Computed values

HSE06 predicts that a vacancy on the Si site with added H near the Si3N4/Si(001) interface (1.2 Å from interface 1 on the Si side) (remark: one site in one model) has a net spin magnetic moment in charge state -1 of 0.00 μ_B, a d(H–N), shortest bond of the H atom, q = -1 of 1.012 angstrom and an atomic charge of H in the intrinsic atomic orbital basis, charge state -1 of 0.29 e. rev-vdW-DF2 gives dissociation of adsorbed Rh(hfac)(CO)2 into adsorbed Rh(CF3C(O)CC(CF3)O)(CO)2 and adsorbed H on Rh(111) carrying 7.6 preadsorbed O atoms per nm² (1.57 nm² cell, hfac: hexafluoroacetylacetonate) (remark: this method missed its lab check on clean surfaces' barriers; the layer has a lower arrangement that the search missed; the barrier may be too high, as the path starts above the reactants' lowest state; the surface itself rearranges; the layer rearranges into a higher form than its reference, and a lower one may exist; the search may have missed a lower arrangement of the layer) an E_TS − E(gas-phase reactant) of 0.61 eV and a TS energy shift, covered minus clean surface, gas-referenced of 2.62 eV. rev-vdW-DF2 gives CH3CCHC(CH3)O(ads) → CH3CCHCCH3(ads) + O(ads) on Al/Cu-terminated θ-CuAl2(101) (remark: this method missed its lab check; the surface itself rearranges) an activation barrier relative to the adsorbed reactant of 0.63 eV. r2SCAN-D4/SMD//B3LYP-D4 with 12 explicit outer waters gives [VO(H2O)5]²⁺ + C2H6O7P2²⁻ = [VO(C2H6O7P2)(H2O)3] + 2 H2O (aqueous) (ligand, in any protonation state: 1-hydroxyethane-1,1-diphosphonate) (remark: the same calculation in ωB97M-V/SMD missed its lab check; the method's mean absolute error on like measurements is 2.9 log units; a structure keeps a stray imaginary mode) a log₁₀ K_bind (25 °C) of 8.1. HSE06 on r2SCAN+rVV10 geometries predicts that polar orthorhombic Hf0.25Zr0.75O2 (space group 29) with cation-site Sr at 3.12% and compensating O vacancies on 1.56% of the O sublattice (zero stress, single Zr24Hf7SrO63 SQS cell, homogeneous polarization switching with polar and spacer layers interchanged) (remark: not checked against measurements) has a polarization switching barrier of 47.8 meV per formula unit. rev-vdW-DF2 predicts that the reaction N2* → 2 N* on Sc/Si-terminated ScSi(010) (axes c < a < b) (remark: not checked against measurements) has an energy of reaction with all species adsorbed separately of -1.14 eV. r²SCAN predicts that Au on Zr's site in monoclinic ZrO2 in P21/c (net spin 1 μB at charge +2 and 0 μB at charge +1, in a metastable form at charge +1) (remark: one charge would lose its carrier to a band; such energies were too low in their lab check) has a vertical photoluminescence energy for electron capture at charge +2 of 3.49 eV. HISS predicts that tin at the hafnium position complexed with carbon at the oxygen position in monoclinic hafnium oxide (O site with Hf coordination number 4 and average bond distance 2.20 Å, supercell moment 2 μB for charge 0, 1 μB for charge -1, metastable atomic arrangement for charge 0) (remark: one charge is never the lowest (negative U); such values missed their lab check) has an energy released on relaxing charge state 0 from the equilibrium geometry of charge state -1 to its own of 1.07 eV, a Huang-Rhys parameter for charge state 0, from the relaxed geometry of charge state -1 of 29, a 1D effective phonon energy ħΩ, charge 0, 0/-1 CCD of 30 meV, an energy released on relaxing charge state -1 from the equilibrium geometry of charge state 0 to its own of 1.09 eV, a Huang-Rhys parameter for charge state -1, from the relaxed geometry of charge state 0 of 29 and a 1D effective phonon energy ħΩ, charge -1, 0/-1 CCD of 31 meV. PBE0-D3(BJ)//ωB97X-D3(BJ) predicts that gaseous Zr(NHMe)(NMe2)3 (name: tris(dimethylamido)(methylamido)zirconium) (remark: not checked against measurements; the ion is at best metastable) has an adiabatic EA of -0.40 eV and a VDE (anion) of 0.40 eV. r²SCAN gives a dangling bond of N3≡Si• type near the Si3N4 interface with both polar faces of Al0.25Ga0.75N (1.0 Å into the amorphous Si3N4 from interface 2, the N face, (000-1), of Al0.25Ga0.75N against Si3N4, total charge 0, reaction: Si-H + HCl → Si-Cl + H2) (remark: one path at one site in one model; not checked against measurements) an initial state (IS) energy with the noninteracting neutral passivated defect and HCl gas molecule as the reference of 1.42 eV, a transition-state energy relative to the isolated neutral passivated site and gas-phase HCl of 2.05 eV, a final-state energy minus the summed energies of the separate neutral passivated site and gas-phase HCl molecule of 1.34 eV and a ΔE_rxn (separated reactants → separated products) of 0.05 eV. optB88-vdW//rev-vdW-DF2 predicts that Ni(acac)2 adsorbed on Ni/Si-terminated NiSi(111) precovered with 3.9 CH3 per nm² (1.54 nm² cell, acac: acetylacetonate) (remark: the same calculation in rev-vdW-DF2 missed its lab check on clean surfaces) has an energy of adsorption (negative = exothermic) of -1.58 eV and an E_ads − E_ads(clean surface), positive if weaker of 1.07 eV. r²SCAN predicts that Mg/Hf co-substituted wurtzite-type AlN with cation fractions x_Mg = 25% and x_Hf = 25% and the dopants segregated into completely filled [0001] columns (Al24Mg12Hf12N48 supercell, zero stress) (remark: the same calculation in r2SCAN+rVV10 missed its lab check) has a k_t^2 of 23.1 %. LAK on r2SCAN geometries gives an In atom (bonded to 5 O at 2.00 to 2.39 Å) in amorphous 1:4:1 indium-gallium-zinc oxide (quenched structure 3, no defects) (remark: such values missed their lab check, which had only other elements; a learned potential made the glass) a ¹¹⁵In C_Q of -283 MHz. RPBE on rescaled rev-vdW-DF2 geometries gives In in place of one Ti atom 1.3 Å below the Si-terminated C49-TiSi2(021) surface (axes a < c < b, In relaxes off the site) (remark: the same calculation in rev-vdW-DF2 missed its lab check on pure metals; the real surface would probably be partly covered by its own adatoms) a ΔE_sub (In from InH3(g) − 3/2 H2(g), Ti to Ti(s)) of 0.53 eV. r2SCAN+rVV10 predicts that MeOH adsorbed on AlN(10-10), with one OH on each top Al and one H on each top N (molecular adsorption, coverage 1.08 nm⁻²) (remark: not checked against measurements; the surface is metastable, as it has a lower form) has an adsorption energy, defined as E(adsorbate/surface) − E(surface) − E(free adsorbate) of -0.69 eV. r2SCAN+rVV10//rev-vdW-DF2 predicts that the reaction Si2H6* → SiH3SiH2* + H* on Si-terminated IrSi(011) (axes b < a < c) precovered with 4.4 PF3 per nm² (1.57 nm² cell) (remark: the same calculation in rev-vdW-DF2 missed its lab check on clean surfaces' barriers; the saddle has no imaginary mode on a rigid slab) has an activation barrier relative to the adsorbed reactant of 0.05 eV.